Simulation summary

* Ru(0001) surface with a 1/4 ML p(2×2) oxygen adlayer in hcp hollow sites, Cl atom (bonded to 3 Ru of the surface; one of 2 alike) of reacted SiMeCl3 (split into CH3ClSi (on O and Ru) and 2 × Cl (on Ru)), areal coverage of 0.99 per square nanometer: r²SCAN on r²SCAN+rVV10 geometries (remark: other products may be lower) Bader charge of Cl (ground state) -0.43 e, Bader charge of Cl (with the core hole, counting its charge) -0.01 e, adsorbate's gain of Bader electrons with the core hole (which overstates the charge transfer) 0.63
* gas-phase transition state for the protolysis VOCl$_3$ + (CH$_3$)$_3$CNH$_2$ → VO((CH$_3$)$_3$CNH)Cl$_2$ + HCl, reaction path with 2S+1 = 1: ωB97X-D3(BJ) magnitude of the imaginary frequency 1014 cm-1, total Hirshfeld charge on the first reactant's atoms -0.23 e
* Al vacancy near the pseudomorphic Al$_{0.5}$Ga$_{0.5}$N/GaN(0001) interface, d = 6.0 Å into Al$_{0.5}$Ga$_{0.5}$N from interface 2, (000$\bar{1}$) N-face of GaN abutting Al$_{0.5}$Ga$_{0.5}$N, NN: 4 N: DFT-HSE06 (remark: one site in one model; this method missed its lab check) isotropic N-14 hyperfine coupling of the atom with the most spin (charge state -1) 17.2 MHz
* sinoite (disilicon dinitride oxide), oxygen-on-nitrogen antisite paired with carbon at the nitrogen position, charge +1, spin 1/2, about C1 symmetry, nucleus: O with 2 Si at 1.62 Å, 2.82 Å from the atom with the most spin: DD-PBE0 on HSE06 geometries isotropic ¹⁷O hyperfine coupling a -5.57 MHz, axial ¹⁷O hyperfine coupling b (A∥ = a + 2b) -3.37 MHz, quadrupole coupling eQVzz/h of ¹⁷O -5.23 MHz, net spin on the atom (in its Voronoi cell) 0.019 electrons
* tungsten mononitride (Pm$\bar{3}$m, No. 221), argon hopping between interstitial positions, in its equilibrium configuration Ar kicks out a host N and occupies its site, at the rate-limiting transition state for 3D diffusion, Ar coordinated by 6 N and 5 W, host N displaced off-lattice: DFT-r2SCAN vibrational energy ħω of Ar in the fixed host (lowest of three modes) 36 meV, vibrational energy ħω of Ar in the fixed host (middle of three modes) 46 meV, vibrational energy ħω of Ar in the fixed host (highest of three modes) 50 meV
* Zn(C$_3$H$_4$N$_2$)$_2$(OH)(H$_2$O)⁺ (aq), distorted tetrahedral, singlet, ligand bound by 2 ring N, protonated at ring N ×2; ligand, in any protonation state: imidazole: ωB97M-V/SMD//B3LYP-D4 with no outer waters lowest Wiberg bond order from Zn to the ligand's ring N 0.18, highest Wiberg bond order from Zn to the ligand's ring N 0.19, Wiberg bond order from Zn to hydroxide 0.24, Wiberg bond order from Zn to water 0.10
* SF$_6$ adsorbed at the bare (111) facet of Cu$_2$O, non-dissociative adsorption, θ = 0.81 nm⁻²: ωB97M-V//r²SCAN+rVV10 (remark: not checked against measurements; at best metastable, as a reacted form is lower in r2SCAN+rVV10) adsorption energy (negative if bound) -0.30 eV
* indium gallium oxide (amorphous, 1 In per 2 Ga), O atom (neighbours Ga at 1.86 Å (which has 4 O), Ga at 1.89 Å (5 O), In at 2.10 Å (5 O); 2.72 Å from the defect) at an O vacancy (charge 0; the missing O was bonded to 2 Ga; nearest metals Ga at 1.6 Å, Ga at 1.7 Å, Ga at 2.6 Å, In at 3.3 Å and In at 3.5 Å), spectral broadening 1 eV, measured ZnO peak used as the energy calibration standard: r²SCAN with a full core hole (remark: not checked against measurements; a learned potential made the glass) peak cross-section of the O K-edge absorption (1st of 3 peaks) 1.24 Mb, peak cross-section of the O K-edge absorption (2nd of 3 peaks) 0.68 Mb, peak cross-section of the O K-edge absorption (3rd of 3 peaks) 0.44 Mb